Mg3Hg2Se5 (I-4m2); DD-r²SCANH with spin-orbit coupling; Eg^dir − Eg (DD-r2SCANH) 0.00 eV
calcium manganese fluoride (CaMn2F6) (P4_2/mnm, No. 136); r²SCAN+U; total magnetic moment per atom 0.0 μB/atom
Co21Ge2B6(100) surface (Fm-3m, No. 225), slab: large; r2SCAN; meta-GGA (r2SCAN) adsorption energy for *N -1.40 eV; meta-GGA (r2SCAN) adsorption energy for *O -1.20 eV; r2SCAN-calculated ΔΔE_ads(N − O) -0.201 eV
lithium protactinium selenide (Li3PaSe4) (P2/c, No. 13); HSE06; calculated smallest valence-to-conduction band separation at the same k-point 2.30 eV
CuAl8 intermetallic (I4/mmm, No. 139); r2SCAN; mean energy for a set of vacant lattice sites 0.83 eV
orthorhombic AgInS2; DD-r²SCANH with spin-orbit coupling; Eg^dir − Eg (DD-r2SCANH) 0.00 eV
NiAsO3 (P1, No. 1); r²SCAN+U+rVV10; total magnetic moment per atom 0.0 μB/atom
ThAl3 intermetallic (P6_3/mmc, No. 194); r2SCAN; E_form -0.4 eV per atom [measured: formation enthalpy -26.7 kcal/mol (298 K)]
Nb2InC MAX phase (P6_3/mmc, No. 194); r2SCAN; incompressibility 169 GPa
Zn8SnGe7Te8O48 (P312); r²SCANh; atomic volume 11 Å³/atom
NaNiAsO4 (R-3, No. 148); PBEsol; E_form -1.3 eV per atom
La2Pb5 intermetallic (Cmmm, No. 65); r²SCAN+rVV10; atomic volume 30 Å³/atom